TaNb3Mn8Sn4 in Pm-3m, #221, double counting: fixed, bands: r2scan, kelvin: 600 by r²SCAN+DMFT at 600 K with a fixed double counting -> spectral weight on magnetic ions normalised to the total at the poorer edge of the DMFT energy gap, assigned 0 if there is no gap or a broad band sets it 0.00 %
GaTi3N4 in P-6m2, #187 by r²SCAN -> density 5.55 g/cc, formation energy ΔEcp relative to the most competing phases 81 meV atom⁻¹, cohesive energy (E_coh) 6.04 eV per atom, density of states at the Fermi level 0.41 per eV per atom
chalcopyrite ZnGeSb2 in I-42d, (111) surface by r²SCAN (remark: may be polar) -> surface energy σ 0.63 J/m²
Mg5Fe2O8 in P-3m1, #164 by HSE -> calculated Eg (direct) 2.93 eV
Sr2ThSe4 in P21/c by r²SCAN -> mean atomic volume 30.5 Å³/atom
Ge3ReO8 in Pmn21, (011) surface by r²SCAN (remark: perhaps lowered by a distortion) -> surface energy σ 1.29 J/m²
Li8AgBi3 in P6_3/mcm, #193 by r²SCAN+rVV10 -> shear modulus μ 21.9 GPa, tensile modulus 53 GPa
Ca2Bi2(PO4)3Cl in P1, #1 by r²SCAN+rVV10 -> density 4.84 g/cc, formation energy ΔEcp relative to the most competing phases 46 meV atom⁻¹, cohesive energy (E_coh) 5.30 eV per atom
Cr2Nb11O8 in I4/mmm, double counting: following, bands: pbesol, kelvin: 600 by PBEsol+DMFT at 600 K -> spectral weight on magnetic ions normalised to the total at the poorer edge of the DMFT energy gap, assigned 0 if there is no gap or a broad band sets it 0.00 %
LiFeGe in F-43m, #216 by r²SCAN -> largest atomic magnetic moment 3.19 μ_B, magnetisation μ0M 0.00 T, Fermi-level spin polarization magnitude 0.00 %, energy of the lowest non-ferromagnetic order relative to the ferromagnetic state -245 meV per magnetic atom
Co8(AsPO7)(P2O7)3 in P1 by r²SCAN+U -> largest atomic magnetic moment 2.64 μ_B, magnetisation μ0M 0.00 T, energy of the lowest non-ferromagnetic order relative to the ferromagnetic state -3 meV per magnetic atom
RaSnWO6 in Pc, #7, no spin by r²SCAN -> calculated Eg (direct) 2.80 eV
Co3Si in Fm-3m, (110) surface by r²SCAN -> surface energy σ 2.06 J/m²
zinc-blende InAs in F-43m by the RPA on a second structure type (on r²SCAN's orbitals) -> RPA total energy of the NaCl-type polymorph relative to this structure 208 meV atom⁻¹
ScGaTiO5 in P2_1/c, #14, no spin by r²SCAN+U -> density 4.28 g/cc
V3As2Se3 in C2/m by r²SCAN+rVV10 -> calculated Eg 0.00 eV
TiTaO3 in C2, #5 by r²SCAN+U -> mean atomic volume 11.2 Å³/atom
In2Sn2O5 in P2/c, #13 by r²SCAN+rVV10 -> mean atomic volume 15.7 Å³/atom
CaNiSnN2 in P21/m by r²SCAN (remark: the magnetic order is undecided) -> largest atomic magnetic moment 0.61 μ_B, magnetisation μ0M 0.06 T, Fermi-level spin polarization magnitude 45 %, energy of the lowest non-ferromagnetic order relative to the ferromagnetic state 0.0 meV per magnetic atom
In4Bi3Sb in P-43m, #215 by r²SCAN+rVV10 -> mean atomic volume 37.0 Å³/atom
Ir2SiO7 in R-3m, #166 by r²SCAN+rVV10 -> E_form -1.21 eV per atom
CdCo3S4 in P3m1, #156 by r²SCAN+rVV10 -> magnetization M 0.00 Bohr magnetons per atom
NiSi2Sb in C2/m by r²SCAN+rVV10 -> magnetization M 0.00 Bohr magnetons per atom
In2IrO5 in P-1, #2, no spin by r²SCAN -> mean atomic volume 12.5 Å³/atom